tetragonal barium titanate (P4mm), kelvin: 425 / dynamics in feram / T_c from effective-Hamiltonian MD in feram: 354 K / spontaneous polarization P_s at 425 K from feram: 0.0 μC/cm²